* cyclo[CCH2CH2CHCHCH2CH2CH] on N-covered Ir(111), θ(N) = 3.9 nm⁻², 1.03 nm² surface supercell: RPBE//rev-vdW-DF2 (remark: the same calculation in rev-vdW-DF2 missed its lab check on clean surfaces; the layer rearranges into a higher form than its reference, and a lower one may exist) energy of formation from CH4(g) and H2(g) 10.02 eV, weakening of adsorption relative to the clean surface (positive if weaker) 0.65 eV